AM05 gives bismuth antimonide (space group R3m) a volume of 33.0 Å³ per atom.
SevenNet-0 (machine-learned potential) gives NbCr2MoN4 (space group Pmm2) a formation energy of -0.47 eV per atom.
rigid-ion Morse (force field) gives MgZnO2 (space group P-3m1) (remark: without LO-TO splitting) a highest zone-center phonon frequency of 720 cm⁻¹.
HSE06@PBE gives vacancy-ordered double perovskite Rb2SnBr6 (space group Fm-3m) a calculated band gap of 2.30 eV.
PBEsol predicts that hcp scandium (space group P63/mmc) has a resistivity times mean free path, ρλ (in the basal plane) of 13.58 10⁻¹⁶ Ω m² and a resistivity times mean free path, ρλ (along c) of 5.103 10⁻¹⁶ Ω m².
r2SCAN gives GaLu3O6 (space group R3) a formation energy of -3.36 eV per atom.
vdW-DF predicts that Pt2Pd2GeSi3 (space group Pm) (+1% biaxial strain in the (001) plane, other dimensions held) has a calculated band gap of 0.00 eV.
PET-MAD-S 1.6 (machine-learned potential) predicts that Cs2FBr (space group P4/mmm) (remark: without LO-TO splitting) has a highest zone-center phonon frequency of 153 cm⁻¹.